Computed values

amorphous In-Ga-Zn oxide (In:Ga:Zn = 3:1:2), In atom (bonded to 5 O and 1 H; to 5 O without the defect; 1.81 Å from the defect) at interstitial H (charge -1; as H on metal; nearest metals Zn at 1.8 Å, In at 1.8 Å, Ga at 2.3 Å, Zn at 2.6 Å and In at 3.5 Å) by HSE06 on r2SCAN geometries (remark: such values missed their lab check, which had only other elements; a learned potential made the glass; usually not the lowest form at this charge) => ¹¹⁵In C_Q -356 MHz
gas-phase reaction SiH3N(CH3)2 → HN(CH3)2 + SiH2 by r2SCAN-D4//PBE0-D3(BJ) (remark: the same calculation in ωB97M-V missed its lab check on main-group barriers; the saddle lies below the separated products) => ΔH‡_298 (single step) 255.6 kJ mol⁻¹